First-principles data

K3Mo2Cl9 (space group P63/m)
functional: hybrid DFT (HSE06)
calculated least direct gap: 3.67 eV

NaHgAsO4 (space group Cmcm)
functional: hybrid DFT (HSE06)
calculated least direct gap: 3.44 eV
calculated band gap with spin-orbit coupling: 2.92 eV
calculated least direct gap with spin-orbit coupling: 3.45 eV

BaMo(PO<sub>4</sub>)<sub>2</sub> (space group P-3, no. 147)
functional: r2SCAN+U
calculated least direct gap: 1.73 eV

CaHfSiO<sub>5</sub> (space group C2/c, no. 15)
functional: hybrid DFT (HSE06)
calculated least direct gap: 6.73 eV
calculated band gap with spin-orbit coupling: 6.69 eV
calculated least direct gap with spin-orbit coupling: 6.71 eV

Li<sub>2</sub>HgO<sub>2</sub> (space group I4/mmm, no. 139)
functional: hybrid DFT (HSE06)
calculated least direct gap: 2.20 eV
calculated band gap with spin-orbit coupling: 2.12 eV
calculated least direct gap with spin-orbit coupling: 2.16 eV

Pb<sub>2</sub>ReO<sub>5</sub> (space group P2/c, no. 13)
functional: DFT (r2SCAN)
calculated least direct gap: 0.32 eV
calculated band gap with spin-orbit coupling: 0.14 eV

NaBiIn<sub>4</sub>S<sub>8</sub> (space group R3m, no. 160)
functional: hybrid DFT (HSE06)
calculated least direct gap: 1.50 eV
calculated band gap with spin-orbit coupling: 0.64 eV
calculated least direct gap with spin-orbit coupling: 1.50 eV

ordered Cd<sub>0.25</sub>Zn<sub>0.75</sub>Te (space group P-43m, no. 215)
functional: GW (G₀W₀@r2SCAN)
calculated least direct gap: 2.28 eV
quasiparticle weight at valence top: 0.78
quasiparticle weight at conduction bottom: 0.80
calculated band gap with spin-orbit coupling: 2.01 eV
calculated least direct gap with spin-orbit coupling: 2.01 eV